Within PBEsol+DMFT at 600 K, MnV2O5 (#63) (double counting: following, kelvin: 600) is found to have a magnetic-ion share of the DOS at whichever edge of that gap has the smaller share of 86 %.
BiPd2O4 (#88) was studied in r2SCAN+rVV10, where its magnetization M equals 0.00 μ_B/atom.
Within PBE, K2LiAlH6 (#166) is found to have a formation energy of -0.28 eV/atom.
VCl2 (#51) was studied in r2SCAN+rVV10, where its theoretical Eg (direct) equals 2.15 eV.
Li8Tc6O25 (#1) was studied in r2SCAN, where its mass per unit volume equals 3.62 g/cc, its formation energy ΔEcp relative to the most competing phases equals 32 meV/atom and its atomization energy per atom equals 4.90 eV/atom.
AgMo2F14 (P-1) was studied in r2SCAN+U, where its formation energy equals -2.30 eV/atom.
SrCu3O4 (#65) was studied in r2SCAN, where its formation energy equals -1.33 eV/atom.
Within r2SCAN, WReB2 (I41md) is found to have a magnetization M of 0.00 μ_B/atom.
Cs2FeO3 (#15) was studied in r2SCAN, where its formation energy equals -1.60 eV/atom.
Ti3GaB2 (#10) was studied in PBE, where its magnetization M equals 0.00 μ_B/atom.
CsCuFeF6 (#76) was studied in r2SCAN, where its energy of the lowest non-altermagnetic order relative to the lowest altermagnetic order equals -10.9 meV per magnetic atom, its average AM spin splitting equals 0.000 eV, its largest altermagnetic band splitting equals 0.00 eV and its degree of spin polarisation of a current flowing in the best direction equals 0.0 %.
Ce2In4SnBi (#139) was studied in r2SCAN, where its maximum on-site magnetic moment equals 0.99 Bohr magnetons, its magnetisation μ0M equals 0.00 T, its absolute spin polarisation at the Fermi level equals 0.0 % and its ferromagnetic stabilization energy relative to the lowest competing magnetic order equals -4 meV per magnetic atom.